{"compound": "L12 Ni3Sn", "space_group": "Pm-3m", "system": "+1% biaxial strain parallel to (001), zero out-of-plane strain", "method": "r2SCAN meta-GGA", "avg. NN distance rNN [Å]": 2.623, "smallest first-neighbour distance of nickel [Å]": 2.623, "largest Ni–ligand distance in the first coordination shell [Å]": 2.636}
{"compound": "V2CrTi", "space_group": "P4/mmm", "method": "DFT (PBEsol)", "theoretical VBM–CBM gap [eV]": 0.00}
{"compound": "Ga3B3As4Bi2", "space_group": "P3m1", "method": "SevenNet-l3i5 (machine-learned potential)", "enthalpy of formation [eV per atom]": 0.20}
{"compound": "SrCaV2O7", "space_group": "C2", "method": "r2SCANh", "theoretical VBM–CBM gap [eV]": 4.65}